Simulation summary

HSE06 on r2SCAN geometries run on non-crystalline In–Ga–Zn oxide with [In]:[Ga]:[Zn] = 4:1:1, O atom (bonded to 4 In; 3.60 Å from the defect) at an O vacancy (charge +2; the missing O was bonded to 2 In and 1 Ga; nearest metals In at 2.1 Å, In at 2.2 Å, Ga at 2.2 Å, In at 3.2 Å and In at 3.9 Å) (remark: such values missed their lab check; a learned potential made the glass) finished: oxygen-17 quadrupolar coupling C_Q = -2.19 MHz
ωB97X-V run on the transition state of the gas-phase reaction MoO2Br2 + SiH(NH2)3 → MoH(O)2Br + SiBr(NH2)3, singlet path; second reactant: a molecular model of a hydride on nitride; surface modeled: silicon nitride (remark: another of the model's groups binds in the highest saddle, which may lie too low) finished: incipient Si–Br bond distance = 2.54 Å, BO_Mayer(Si–Br) of the forming bond = 0.65
r2SCAN+rVV10 run on CoCp(CO)2 adsorbed on bare Rh(111), coverage 1.01 per nm², intact (remark: at best metastable, as a reacted form is lower in r2SCAN+rVV10) finished: Q_Bader(adsorbate), net = -0.11 e, Δφ upon adsorption = -0.70 eV
DD-RSH-CAM run on rhombohedral Bi2Te3, Cr_{Bi} (remark: this method missed its lab check) finished: highest stable charge q = 0.00 e, lowest thermodynamically stable charge state = -1 e
HISS run on beta-Si3N4 [P63/m], Ta on Si's site, net spin 1 μB at charge -2 and 0 μB at charge -3 (remark: one vibration describes it poorly; such values missed their lab check) finished: Huang–Rhys factor for lattice relaxation after the charge-state change -3 → -2, evaluated in charge state -2 = 34, effective harmonic phonon energy of the q = -2 potential energy curve in the -2/-3 configuration coordinate diagram = 51 meV, Huang–Rhys factor for lattice relaxation after the charge-state change -2 → -3, evaluated in charge state -3 = 30, effective harmonic phonon energy of the q = -3 potential energy curve in the -2/-3 configuration coordinate diagram = 42 meV
hybrid DFT (HSE06) run on monoclinic HfO2 [P21/c], S–vacancy pair moving on the O sublattice, path: the lowest for long-range travel within one plane, charge 0 (remark: not checked against measurements) finished: migration energy barrier = 3.11 eV
RPBE//r2SCAN+rVV10 run on bare TaC(100), etch step HBr(g) → Br (on 1 Ta) + H (on 1 C) (HBr breaking its H-Br bond), 1.29 nm² cell (remark: not checked against measurements) finished: reaction energy with the separated reactants as the zero of energy = -0.85 eV
r2SCAN+rVV10 run on erbium-doped tetragonal ZrO2 (space group P42/nmc) with Er on 6.25% of its cation sites and compensating vacancies on 1.56% of its O sites, clamped to the polar phase's (001) plane at +2% biaxial strain, in its own lowest orientation, one quasi-random Zr30Er2O63 cell (remark: not checked against measurements; the tetragonal cell is distorted, and is tetragonal only on average) finished: mean optical dielectric constant = 4.85
harmonic transition-state theory on optB88-vdW//rev-vdW-DF2 run on AlCl2F* → AlCl2* + F* on Al/Ni-terminated NiAl(110) (remark: the same calculation in rev-vdW-DF2 missed its lab check on barriers) finished: log10 of the forward rate constant in s⁻¹ at 200 °C = 6.1, log10 of the forward rate constant in s⁻¹ at 300 °C = 7.4, log10 of the forward rate constant in s⁻¹ at 400 °C = 8.3, log₁₀(k_−1/s⁻¹), reverse step, per site with θ = 1 for each reacting adsorbate, T = 300 °C = 11.9, log10 of the probability of reaction per surface impingement from the gas at 300 °C = 0.0
RPBE//r2SCAN+rVV10 run on GaAs(110), with one OH on each top Ga and one H on each top As, etch step *Ga + *AsH2 + HCl(g) → *Ga-Cl + AsH3(g) (HCl turning AsH2 into AsH3; once the site has reacted with 1 HCl), 1.35 nm² cell (remark: not checked against measurements; other bonds change too; the surface is metastable, as it has a lower form) finished: pre-reaction adsorption energy, negative for a bound state = -0.44 eV, overall reaction energy at the most favorable site found, separated reactants to separated products = -0.52 eV
r2SCAN+rVV10//rev-vdW-DF2 run on CH3CH2CH2CH2/NiSi(111) with mixed Ni/Si termination (remark: the same calculation in rev-vdW-DF2 missed its lab check) finished: formation energy ΔE_f with respect to gaseous CH4 and H2 = 1.43 eV
scalar-relativistic Hartree-Fock run on neutral P atom interacting with a neutral As atom in vacuum, lowest electronic state found, head-on collision, by centre-of-mass energy (remark: not checked against measurements) finished: distance of closest approach r_0 at E = 1 eV = 1.692 Å, distance of closest approach r_0 at E = 3 eV = 1.610 Å, distance of closest approach r_0 at E = 10 eV = 1.452 Å, distance of closest approach r_0 at E = 30 eV = 1.244 Å, distance of closest approach r_0 at E = 100 eV = 0.958 Å, distance of closest approach r_0 at E = 300 eV = 0.714 Å